Calculated properties

Q: What does GGA-PBE give for trigonal BeHgZn2S4 (space group P3m1, No. 156)?
A: The electron effective mass is 0.17 m₀.

Q: What does GGA-PBEsol give for orthorhombic Pb2BiNbO6 (space group Amm2, No. 38) (lattice fixed to that of Ba2BiNbO6)?
A: The electron effective mass is 0.53 m₀.